Formula	System	Theory	Remark	Binding-energy shift of the Si 2p photoemission line from its mean position in the defect-free Si interior [eV]	ΔE_init(Si 2p) relative to the mean binding energy inside the defect-free Si [eV]	Final-state shift ΔE_FS(Si 2p) from the mean line inside defect-free Si [eV]
SiO2/Si(110)	Si atom (bonded to 1 O at 1.66 Å and 3 Si at 2.34 to 2.40 Å; 5.3 Å from the defect's centre; 0.7 Å into the Si from the interface) at interstitial H (charge +1; 0.1 Å into the amorphous SiO2 from the interface) in a stack	PBEsol ΔSCF on HSE06 geometries	atoms' shifts narrowly missed their lab check; one small model of the interface; the frozen core made Si's shifts 12% too large in test molecules	1.10	0.76	0.34